amorphous SiOCN with 11% H (modelled as Si40O40N18C10H14), reaction Si-C + H2 → Si-H + H-C of one molecule with one Si-C bond, at one 1.93 Å bond picked as typical, with the attacked Si bonded to 1 O, 1 N and 2 C, and the leaving C to 4 Si at angles of 102°, 107° and 113° to the bond, with the molecule beside it, before it reacts by r2SCAN+rVV10 (remark: the glass is a bond-switching model) -> Si–C distance (attacked atom to leaving atom) 1.95 Å, distance from the molecule-derived attacking H to the attacked Si site 1.90 Å, H(attacking)–H(transferred) distance 0.75 Å, distance d(C–H) between the leaving and transferred atoms 2.37 Å
a-SiCN:H with 39 at.% H (modeled as Si36N22C28H54), reaction Si-C + H2S → Si-SH + H-C of one molecule with one Si-C bond, at one 1.85 Å bond picked as typical, with the attacked Si bonded to 1 H, 1 N and 2 C, and the leaving C to 1 H and 3 Si at angles of 106°, 110° and 116° to the bond, in the product by r2SCAN+rVV10 (remark: the glass is a bond-switching model) -> Si–C distance (attacked atom to leaving atom) 2.83 Å, distance between the attacked Si and the S of the molecule 2.15 Å, distance between the S of the molecule and the transferred H 4.12 Å, distance d(C–H) between the leaving and transferred atoms 1.08 Å
hydrogenated amorphous silicon carbonitride (SiCN:H) with 21% H (modelled as Si46N32C26H28), reaction Si-C + NH3 → Si-NH2 + H-C of one molecule with one Si-C bond, at one 1.96 Å bond picked for a low transition state, with the attacked Si bonded to 1 H and 3 C, and the leaving C to 4 Si at angles of 87°, 99° and 117° to the bond, at the transition state by r2SCAN+rVV10 (remark: the glass is a bond-switching model; other bonds change too; the highest of 2 saddles) -> Si–C distance (attacked atom to leaving atom) 2.43 Å, distance between the attacked Si and the N of the molecule 1.91 Å, distance between the N of the molecule and the transferred H 1.03 Å, distance d(C–H) between the leaving and transferred atoms 3.03 Å
organosilica glass (SiCOH) with equimolar CH3 and Si (model composition Si22C22O33H66), reaction Si-CH3 + HF → Si-F + CH4 of one molecule with one Si-CH3 bond, pre-reactive complex, one typical scissile bond (1.84 Å), attack at Si bearing 3 O and 1 C, leaving-group C attached to 3 H and 1 Si at 110°, 111° and 112° to the scissile bond by r2SCAN+rVV10 (remark: the glass is a bond-switching model) -> Si–C distance (attacked atom to leaving atom) 1.84 Å, distance between the attacked Si and the F of the molecule 4.05 Å, distance between the F of the molecule and the transferred H 0.96 Å, distance d(C–H) between the leaving and transferred atoms 4.55 Å